{"compound": "SbTe2", "space_group": "P-3m1, #164", "method": "r2SCAN, from the Fermi surface", "mean intraband plasma frequency [eV]": 7.37}
{"compound": "Ni4Sb3Se5", "space_group": "R3, #146", "method": "r2SCAN+rVV10", "total magnetic moment per atom [μB per atom]": 0.00}
{"compound": "AuY5Te4", "space_group": "I4/m, #87", "method": "Boltzmann equation in r2SCAN+rVV10", "fractional contribution of intermode tunnelling to κph at T = 300 K from the phonon Boltzmann equation in r2SCAN [%]": 2.73, "mean relative phonon linewidth at 300 K (BTE, r2SCAN) [%]": 0.94}
{"compound": "MoYN3", "space_group": "C2/c, #15", "method": "HSE06", "lattice contribution to the a-axis thermal conductivity at 300 K (HSE06 + BTE) [W/m-K]": 6.28, "lattice contribution to the thermal conductivity along b at 300 K (Boltzmann transport, HSE06 hybrid functional) [W/m-K]": 5.06, "BTE-predicted c-direction phonon thermal conductivity κph at 300 K in HSE06 [W/m-K]": 9.60, "phonon mean free path at which the normalized cumulative κL reaches 0.5 (BTE with HSE06, T = 300 K) [nm]": 36.4, "isotopically pure mean κL at 300 K (HSE06, BTE) [W/m-K]": 7.06, "relative contribution of four-phonon processes to the scattering of heat-carrying modes at 300 K, from the Boltzmann transport equation with HSE06 [%]": 4.0}